Simulation summary

Crystal & Symmetry & System & Method & Result \\
\hline
dihafnium nitride & P$\bar{3}$m1 & - & OFR2 & density of electronic states g(E) within roughly 0.4 eV on either side of the Fermi level 0.644 states/eV per atom \\
Sn4GeS4Se & Cm & neutral Sn vacancy (site 1 of 4), 30-atom cell & DFT-PBEsol & average outward movement of the atoms coordinating the defect site 0.096 angstrom; maximum atomic displacement in the host lattice 0.202 angstrom \\